DFT results

- the reaction CHC(O)CC(O)O* → CC(O)CC(O)O* + H* on Ir(100): RPBE//rev-vdW-DF2 (remark: not checked against measurements) reaction energy E<sub>rxn</sub>, non-interacting separate adsorbates 0.26 eV
- RhO(hfac)* → RhO* + hfac* on the Rh(100) surface, hfac: hexafluoroacetylacetonate: r2SCAN+rVV10//rev-vdW-DF2 (remark: this method puts whole depositions too far uphill) reaction energy E<sub>rxn</sub>, non-interacting separate adsorbates 0.30 eV